[r2SCAN+rVV10] clean cation-polar (A) InP(111)-2×2 surface, neutral Zn atom on In's site, surface supercell of 1.80 nm² (remark: a carrier lies partly on the slab's underside): Bader charge of the Zn atom (in the top atomic layer) = 0.60 e, Bader charge of the Zn atom (in the third atomic layer) = 0.66 e, Bader charge of the Zn atom (in the fifth atomic layer) = 0.69 e